Calculated properties

LaSb$_{2}$ (lanthanum diantimonide) (Cmce, no. 64) was studied in r²SCAN+rVV10, where its principal EFG component V$_{zz}$ at La equals 4.36 10²¹ V/m², its field-gradient asymmetry (V$_{xx}$ − V$_{yy}$)/V$_{zz}$ at the La nucleus equals 0.56 and its ¹³⁹La ν$_{NQR}$ (highest transition) equals 4.50 MHz.
the Ca-La-Ir-Be compound CaLaIr$_{4}$Be$_{4}$ (P4/mmm, no. 123) was studied in r²SCAN+rVV10, where its principal EFG component V$_{zz}$ at La equals -23.52 10²¹ V/m², its field-gradient asymmetry (V$_{xx}$ − V$_{yy}$)/V$_{zz}$ at the La nucleus equals 0.00, its ¹³⁹La ν$_{NQR}$ (highest transition) equals 25.10 MHz and its quadrupole coupling constant C$_{Q}$ of ¹³⁹La equals 117.14 MHz.